crystal & system & method & remark & mean Cl-Hf ICOHP for added Cl bonded to 1 Hf [eV] & mean ICOBI per Cl–Hf bond, added Cl with 1 Hf neighbours \\
\hline
amorphous HfO$_{2}$ with a starting OH coverage of 6.7 nm⁻² and an adsorbed HCl loading of 1.7 nm⁻² & periodic surface cell, 1.20 nm² in area & r²SCAN+rVV10 & from a provisional projection; one patch of a glass that a learned potential made & -3.93 & 0.60 \\